Calculated properties

crystal & system & theory & remark & infrared intensity (per cell, field normal to the surface) [km/mol] \\
\hline
amorphous SiO2 with 4.1 OH/nm² & band of the symmetric N-C stretch of CH3 bonded to N (mixed with the rock of CH3 bonded to N; 2 modes per cell) at the reacting site before the step O-H* + O-Hf(C5H5)(NMe2)2* → (O)2Hf(C5H5)(NMe2)* + HNMe2 (earlier: HfCp(NMe2)3 binds at O-H and loses NMe2 as HNMe2), A_cell = 1.5 nm² & rev-vdW-DF2 & not checked against measurements; one small patch, and a learned potential made the glass & 32 \\